r2SCAN+rVV10 run on α-cristobalite SiO2(101) with 4.9 single silanols per nm², band of the bend of CH bonded to two C and Hf (the 4th highest in wavenumber of 5 such; 2 modes per cell) at the reacting site after the step O-Hf(C5H5)(NMe2)(OH)* + H2O → O-Hf(C5H5)(OH)2* + HNMe2 (earlier: HfCp(NMe2)3 binds at O-H and loses NMe2 as HNMe2, then H2O replaces the grafted group's NMe2 with OH, releasing HNMe2), 1.6 nm² cell (remark: not checked against measurements; the product may have lower forms) finished: infrared band strength per cell for out-of-plane polarisation = 0.3 km/mol